r2SCAN ΔSCF on r2SCAN+rVV10 geometries run on clean Mo(110), Cl atom (bonded to 3 Mo of the surface; one of 2 alike) of the adsorbed product of the step MoO2Cl* → MoO2* + Cl* (earlier: MoO2Cl2 dissociates at its bond to Cl), areal coverage of 0.89 per square nanometer (remark: not checked against measurements; the product may have lower forms) finished: chemical shift of the chlorine 2p3/2 binding energy relative to chlorine bonded to molybdenum in MoO2Cl2 vapour, corrected by adding the work function of the adsorbate-free surface = -2.50 eV, initial-state contribution to the Cl 2p3/2 core-level shift relative to Cl bonded to Mo in gas-phase MoO2Cl2, with the work function of the adsorbate-free surface added = 0.33 eV, Cl 2p3/2 final-state shift (screening part only) vs. Mo-bonded Cl in MoO2Cl2(g), after adding the adsorbate-free surface work function = -2.83 eV
r2SCAN ΔSCF on r2SCAN+rVV10 geometries run on amorphous SiO2 surface at a coverage of 4.1 OH per nm², Cl atom (in a molecule with no bond to the surface; bonded to Hf) of intact adsorbed HfCp2Cl2, areal coverage of 0.69 per square nanometer (remark: not checked against measurements; one small patch, and a learned potential made the glass; the surface is metastable, as it has a lower form) finished: core-level Cl 2p3/2 binding-energy shift (relative to Cl bonded to Hf in gaseous HfCp2Cl2) = -0.14 eV, initial-state part of the Cl 2p3/2 shift (relative to Cl bonded to Hf in gaseous HfCp2Cl2) = 0.42 eV, final-state (screening) part of the Cl 2p3/2 shift (relative to Cl bonded to Hf in gaseous HfCp2Cl2) = -0.56 eV
PBEsol ΔSCF on r2SCAN+rVV10 geometries run on bare, unpassivated amorphous InGaZnO4, Cl atom (bonded to Si, and to Zn of the surface) of intact adsorbed SiCl4, areal coverage of 0.86 per square nanometer (remark: not checked against measurements; one small patch, and a learned potential made the glass; at best metastable, as a reacted form is lower) finished: Cl 2p3/2 binding energy shift relative to Cl bonded to Si in gas-phase SiCl4 = -1.20 eV
PBEsol ΔSCF on r2SCAN+rVV10 geometries run on bare, unpassivated (110) InP, Cl atom (bonded to Hf; one of 2 alike) of intact adsorbed HfCl4, areal coverage of 0.68 per square nanometer (remark: not checked against measurements) finished: Cl 2p3/2 binding energy shift relative to Cl bonded to Hf in gas-phase HfCl4 = -2.52 eV
HSE06 ΔSCF on r2SCAN+rVV10 geometries run on NH2/NH-terminated β-Si3N4(0001) with 6.0 NH2 nm⁻² and 6.0 NH nm⁻², Cl atom (in Cl3Zr; bonded to Zr) of the adsorbed product of the step N-H* + ZrCl4 → N-ZrCl3* + HCl, areal coverage of 0.67 per square nanometer (remark: not checked against measurements; the product may have lower forms) finished: Cl 2p3/2 binding energy shift relative to Cl bonded to Zr in gas-phase ZrCl4 = -3.99 eV
r2SCAN ΔSCF on r2SCAN+rVV10 geometries run on amorphous HfO2 surface at a coverage of 6.7 OH per nm², Cl atom (bonded to Al, and to Hf of the surface) of intact adsorbed AlCl3, areal coverage of 0.84 per square nanometer (remark: not checked against measurements; one small patch, and a learned potential made the glass; a bond of the surface opens) finished: Cl 2p3/2 binding energy shift relative to Cl bonded to Al in gas-phase AlCl3 = -2.66 eV, initial-state contribution to the Cl 2p3/2 core-level shift relative to Cl bonded to Al in gas-phase AlCl3 = -1.28 eV, core-hole screening part of the Cl 2p3/2 CLS relative to Cl bonded to Al in an isolated AlCl3 molecule = -1.38 eV
r2SCAN ΔSCF on r2SCAN+rVV10 geometries run on clean Al(111), Cl atom (bonded to Al of the surface; Cl-surface Al 2.18 Å) of the adsorbed product of the step MoO2Cl* → MoO2* + Cl* (earlier: MoO2Cl2 dissociates at its bond to Cl), areal coverage of 0.91 per square nanometer (remark: not checked against measurements; the product may have lower forms) finished: chemical shift of the chlorine 2p3/2 binding energy relative to chlorine bonded to molybdenum in MoO2Cl2 vapour, corrected by adding the work function of the adsorbate-free surface = -4.40 eV, initial-state contribution to the Cl 2p3/2 core-level shift relative to Cl bonded to Mo in gas-phase MoO2Cl2, with the work function of the adsorbate-free surface added = -2.14 eV, Cl 2p3/2 final-state shift (screening part only) vs. Mo-bonded Cl in MoO2Cl2(g), after adding the adsorbate-free surface work function = -2.26 eV
RPBE ΔSCF on r2SCAN+rVV10 geometries run on O/TiN(111) (1 ML in bulk-continuation N sites, 1/3 of the O present as OH), Cl atom (bonded to Mo; accepting an H bond from O; one of 3 alike) of intact adsorbed MoCl5, areal coverage of 1.08 per square nanometer (remark: not checked against measurements; an idealized termination; may be in another magnetic state; a bond of the surface opens) finished: chemical shift of the chlorine 2p3/2 binding energy relative to chlorine bonded to hydrogen in HCl vapour, corrected by adding the work function of the adsorbate-free surface = -6.54 eV
HSE06 ΔSCF on r2SCAN+rVV10 geometries run on Si(100)-(2×1), with one NH2 and one H on each dimer, and every NH2 on the same side of the row, Cl atom (no bond to the surface; accepting 2 H bonds from N) of reacted Cl2 (split into Cl (on Si) and Cl (with no bond to the surface)), coverage 0.85 per nm² (remark: not checked against measurements; other products may be lower) finished: ΔEB(Cl 2p3/2) relative to Cl-bound Cl in Cl2 gas = -7.01 eV
PBEsol ΔSCF on r2SCAN+rVV10 geometries run on clean Ir(111), Cl atom (bonded to B, and to Ir of the surface; one of 2 alike) of intact adsorbed BCl3, areal coverage of 0.98 per square nanometer (remark: not checked against measurements; at best metastable, as a reacted form is lower) finished: chemical shift of the chlorine 2p3/2 binding energy relative to chlorine bonded to boron in BCl3 vapour, corrected by adding the work function of the adsorbate-free surface = -2.48 eV
PBEsol ΔSCF on r2SCAN+rVV10 geometries run on bare, unpassivated (110) RuAl, Cl atom (bonded to Sn) of intact adsorbed SnCl4, areal coverage of 1.00 per square nanometer (remark: not checked against measurements; partly dissociated, with a bond stretched by over 18%; at best metastable, as a reacted form is lower; a charge-transfer final state, so the main line may lie higher) finished: chemical shift of the chlorine 2p3/2 binding energy relative to chlorine bonded to tin in SnCl4 vapour, corrected by adding the work function of the adsorbate-free surface = -3.43 eV
PBEsol ΔSCF on r2SCAN+rVV10 geometries run on clean (100) surface of germanium with p(2×2) ordering of buckled dimers, Cl atom (bonded to Ge of the surface) of reacted SiH2Cl2 (split into ClH2Si (on Ge) and Cl (on Ge)), areal coverage of 0.78 per square nanometer (remark: not checked against measurements; other products may be lower) finished: Cl 2p3/2 binding energy shift relative to Cl bonded to Si in gas-phase SiH2Cl2 = -3.35 eV
r2SCAN ΔSCF on r2SCAN+rVV10 geometries run on clean Cu(111), Cl atom (bonded to 3 Cu of the surface; one of 2 alike) of reacted CCl4 (split into CCl2 (on Cu) and 2 × Cl (on Cu)), areal coverage of 1.14 per square nanometer (remark: not checked against measurements; other products may be lower) finished: chemical shift of the chlorine 2p3/2 binding energy relative to chlorine bonded to carbon in CCl4 vapour, corrected by adding the work function of the adsorbate-free surface = -3.70 eV, initial-state contribution to the Cl 2p3/2 core-level shift relative to Cl bonded to C in gas-phase CCl4, with the work function of the adsorbate-free surface added = -0.59 eV, Cl 2p3/2 final-state shift (screening part only) vs. C-bonded Cl in CCl4(g), after adding the adsorbate-free surface work function = -3.11 eV
RPBE ΔSCF on r2SCAN+rVV10 geometries run on bare cubic TaN(100), distorted, Cl atom (bonded to Si, and to Ta of the surface) of intact adsorbed SiMe3Cl, coverage 0.65 per nm² (remark: not checked against measurements; the thin slab distorts; the surface is metastable, as it has a lower form; the slab is probably too thin, so it may be 0.4 eV off; at best metastable, as a reacted form is lower; the hole is probably overscreened in this small cell) finished: core-level Cl 2p3/2 binding-energy shift (relative to Cl bonded to Si in gaseous SiMe3Cl, after adding the adsorbate-free surface's work function) = -0.88 eV
r2SCAN ΔSCF on r2SCAN+rVV10 geometries run on bare, unpassivated (10-10) AlN, Cl atom (bonded to Al of the surface) of the adsorbed product of the step MoO2Cl2 → MoO2Cl* + Cl*, areal coverage of 1.08 per square nanometer (remark: not checked against measurements; the product may have lower forms) finished: Cl 2p3/2 binding energy shift relative to Cl bonded to Mo in gas-phase MoO2Cl2 = -2.94 eV, initial-state contribution to the Cl 2p3/2 core-level shift relative to Cl bonded to Mo in gas-phase MoO2Cl2 = -1.91 eV, core-hole screening part of the Cl 2p3/2 CLS relative to Cl bonded to Mo in an isolated MoO2Cl2 molecule = -1.03 eV
RPBE ΔSCF on r2SCAN+rVV10 geometries run on bare, unpassivated NiSi(010) (space group No. 62, Pnma setting, b shortest), Cl atom (in BCl2; bonded to B) of reacted BCl3 (split into BCl2 (on Ni and Si) and Cl (on Si)), areal coverage of 0.89 per square nanometer (remark: not checked against measurements; the thin slab distorts; the surface is metastable, as it has a lower form; other products may be lower) finished: chemical shift of the chlorine 2p3/2 binding energy relative to chlorine bonded to boron in BCl3 vapour, corrected by adding the work function of the adsorbate-free surface = -3.70 eV